Calculated properties

RPBE run on a single W adatom on one layer of pseudomorphic Ta on W(110) (remark: not checked against measurements; the added element's arrangement is assumed) finished: hopping barrier along the easiest diffusion direction = 0.618 eV
r2SCAN+rVV10 run on perovskite SrZrO3, (001) film at +3% biaxial strain, space group Pnma, pseudocubic axes a ≤ b (remark: not checked against measurements) finished: lattice constant a = 4.223 Å, lattice constant b = 4.223 Å, lattice constant c = 4.025 Å, formula-unit volume = 71.78 Å³, mean interoctahedral B–X–B bond angle = 156.9 °
r2SCAN+rVV10 run on a-SiN:H with 20 at.% H (Si44N62H26 model), reaction Si-N + NH3 → Si-NH2 + H-N of one molecule with one Si-N bond, initial state with the molecule next to one typical site: 1.71 Å bond, target Si with 4 N neighbors, leaving N with 3 Si neighbors, angles to the bond 111° and 131° (remark: the glass is a bond-switching model) finished: q_Bader(attacked Si) = 3.10 e, Bader charge on the leaving N atom = -2.32 e, net atomic charge of the molecule's N from Bader analysis = -1.27 e, transferred-H Bader charge = 0.44 e
DD-PBE0 run on O-site vacancy in amorphous quaternary In–Ga–Zn–O, In:Ga:Zn = 10:1:1, 177-atom cell, configuration 4 (remark: a learned potential made the glass; not checked against measurements; a lower path may be missing) finished: E_m (long-range, from the deepest site), q = +2 = 1.23 eV
DFT (PBEsol) run on H diffusion along the Σ3(111)[1-10] symmetric tilt GB in fcc Rh (remark: the same calculation in r2SCAN missed its lab check) finished: energy difference between substitutional H and the most stable state of H there = 1.45 eV, energy penalty for interstitial occupancy by H relative to its most stable state there = 0.00 eV
CCSD(T)//ωB97X-D3(BJ) run on ion-pair production in the gas phase (e + AlOCl2 → AlCl2⁺ + O⁻ + e) (remark: not checked against measurements) finished: 0 K thermochemical limit for the reaction = 10.98 eV
PBEsol + Boltzmann transport with a constant mean free path run on Cu2HfIn [Fm-3m], r2SCAN structure (remark: the same calculation in r2SCAN missed its lab check) finished: ordinary R_H (295 K, B → 0) = -2.60 ×10⁻¹⁰ m³/C
PBE0-D3(BJ)//ωB97X-D3(BJ) run on gas-phase SnOF fragmenting into SnF and atomic oxygen (remark: not checked against measurements) finished: dissociation energy at 0 K = 3.40 eV
r2SCAN + T-matrix and Boltzmann transport run on B3 AlAs, H on the As site (H_As), neutral, off-site H, vacancy–interstitial-like, defect concentration 1×10²⁰ cm⁻³, 300 K, RTA (remark: this method missed its lab check) finished: ν at 50% cumulative κ_L = 1.4 THz, phonon mean free path at 50% cumulative thermal conductivity = 280 nm
harmonic transition-state theory on r2SCAN+rVV10//rev-vdW-DF2 run on the reaction CHCHCHCCH* → CHCHCH* + CHC* on Si-terminated TaSi2(10-12) (remark: the same calculation in rev-vdW-DF2 missed its lab check on barriers) finished: decadic logarithm of the forward rate coefficient in s⁻¹ at 200 °C = -0.5, decadic logarithm of the forward rate coefficient in s⁻¹ at 300 °C = 1.9, decadic logarithm of the forward rate coefficient in s⁻¹ at 400 °C = 3.6, log10 of the site-normalized backward rate constant in s⁻¹ at unit coverages, 300 °C = -6.9
PBE0-D3(BJ)//ωB97M-V run on gas-phase reaction Sc(NEtMe)3 + H2O → Sc(NEtMe)2(OH) + HNEtMe (remark: not checked against measurements; the saddle lies below the separated products; the reactants first form a complex; the barrier from the reactants' complex may be much higher) finished: H_TS − ΣH(separated reactants) at 298 K, one step = -91.4 kJ mol⁻¹
r2SCAN+rVV10 run on SiO2 glass with six Si atoms per OH group (represented by Si36O75H6), reaction Si-OH + HCl → Si-Cl + H2O of one molecule with one Si-OH bond, at one typical 1.62 Å bond of the attacked SiO4 unit, leaving O attached to 1 H and 1 Si, its other bond at 115° to this one (remark: the glass is a bond-switching model; rough, as the saddle's unstable mode wasn't resolved; leaves out any barrier to the bond's final parting) finished: zero-point vibrational energy (ZPVE) correction to the saddle-point energy relative to the free molecule and the gas-free glass = 0.13 eV
ωB97M-V//ωB97X-D3(BJ) run on gas-phase reaction SnH2Br2⁻ → SnH2Br + Br⁻ (remark: not checked against measurements) finished: 0 K dissociation energy = 1.58 eV
harmonic transition-state theory on rev-vdW-DF2 run on HCN(a) → CH(a) + N(a) on NiSi(111)-Ni/Si (remark: this method missed its lab check on barriers) finished: decadic logarithm of the forward rate coefficient in s⁻¹ at 200 °C = -1.7, decadic logarithm of the forward rate coefficient in s⁻¹ at 300 °C = 1.0, decadic logarithm of the forward rate coefficient in s⁻¹ at 400 °C = 2.8, log10 of the site-normalized backward rate constant in s⁻¹ at unit coverages, 300 °C = 0.4, log10 of the fraction of gas-phase collisions with the surface that lead to reaction at 300 °C = 0.0
ωB97X-D3(BJ) run on gas-phase reaction between SiHCl3 and atomic H yielding SiCl3 and H2 by abstraction finished: entropy of activation at 298 K and 1 bar (doublet pathway, from separated reactants) = -86.8 J/(mol K), ZPE correction to the doublet barrier height measured from the isolated reactants = -3.6 kJ mol⁻¹
LDA on PBEsol geometries run on Al3Sc [Pm-3m], randomly placed interstitial N atoms, 2.9 defects per 100 lattice sites finished: Fermi-level DOS per atom = 0.35 states/(eV atom)
r2SCAN+rVV10//rev-vdW-DF2 run on surface step CH2CHO* + O* → CH2CO* + OH* on the (111) face of iridium (remark: the same calculation in rev-vdW-DF2 missed its lab check; a lower path, on which other bonds change too, may exist) finished: activation energy relative to the separately adsorbed reactants = 1.51 eV
rev-vdW-DF2 run on substitutional Sb at a top-layer Al site of the Al-terminated RuAl(100) surface finished: height of Sb relative to the top atomic plane of the clean surface = 0.64 Å, off-site displacement of Sb = 0.64 Å, d_min(Sb–Ru) = 2.78 Å, d_min(Sb–Al) = 3.10 Å, Bader charge on Sb = 0.01 e, maximum atomic displacement d_max in the host = 0.06 Å
r2SCAN + defect scattering theory run on Al6Re [Cmcm], vacant Re site (Va_Re) (remark: not checked against measurements; only the initial slope, as a whole at.% may add far less) finished: isotropic average of the dilute-limit defect resistivity per at.% = 86.3 μΩ cm per at.%, dilute-limit defect resistivity per at.% for current along a = 146 μΩ cm per at.%, b-axis residual resistivity per atomic percent in the dilute limit = 48.2 μΩ cm per at.%, out-of-plane (c-axis) residual resistivity per at.%, dilute limit = 64.5 μΩ cm per at.%
optB88-vdW//r2SCAN+rVV10 run on a-Al2O3 with an OH site density of 7.2 sites/nm², reaction Mo(MeCp)(CO)2(NO) → Mo(MeCp)(CO)(NO)* + CO (Mo(MeCp)(CO)2(NO) = dicarbonyl(methylcyclopentadienyl)(nitrosyl)molybdenum) at a full inhibitor layer of acetylacetone (enol) (bound by Hacac + OH* → C5H7O2* + H2O; 3.6 per nm²), cell footprint 1.11 nm² (remark: not checked against measurements; a surface atom is drawn up, over an unknown barrier; one patch of a glass that a learned potential made; the slab has a lower form) finished: energy change of reaction from isolated reactants to adsorbed products = 0.98 eV, reaction energy including product desorption, relative to the separated reactants = 1.18 eV
r2SCAN+rVV10 run on polar o-phase (Pca21) HfO2 (111) film with 5 layers of metal ions and vacuum on both sides, in-plane lattice biaxially strained by +1.5%, c is the polar axis, negative face decorated with H⁺ and positive face with OH⁻, each at 1 per 46 Å² (remark: the same calculation in HSE06 missed its lab check; sensitive to the arrangement of H; the k-mesh can miss a band edge) finished: ionisation energy I from bulk E_v at the surface with positive bound charge = 7.01 eV, E_vac − E_VBM(bulk) at the negative polar surface = 6.39 eV
r2SCAN+rVV10//rev-vdW-DF2 run on SiCl3N(CH3)2* → N(CH3)2* + SiCl3* step on Si-terminated RhSi(011), MnP prototype, with b < a < c (remark: not checked against measurements) finished: ΔE_r (each adsorbed species calculated separately) = -0.67 eV
ωB97M-V//ωB97X-D3(BJ) run on e + InH3(AsH3) → H + InH2(AsH3)+ + 2e (dissociative ionization, gas phase) (remark: not checked against measurements) finished: 0 K thermochemical limit for the reaction = 8.98 eV
DFT (PBEsol) run on perovskite SrTiO3 with 3 Ba for Sr in 4 formula units, lowest arrangement found, (110) film clamped to the lattice of SrRuO3, space group Pmm2, pseudocubic axes a ≤ b (remark: not checked against measurements; for one orientation of the dopants; the cell is polar, so this may be a frozen ferroelectric's response; omits the quantum motion that keeps real SrTiO3 non-polar; includes local shifts around the defects) finished: ionic polarisation using formal charges = 19.3 μC/cm²